[PET-OMat-S (machine-learned potential)] ZrTa2C [Cmmm], ε_biax = +2% in the (001) plane, all other strains zero: strain energy = 18.66 meV/atom, average of the two in-plane principal stresses (tension taken as positive) = 8.684 GPa
[r²SCAN] InAl3As2Sb2 [R3m], +1.5% biaxial strain in the (0001) plane: strain energy = 4.902 meV/atom, average of the two in-plane principal stresses (tension taken as positive) = 1.860 GPa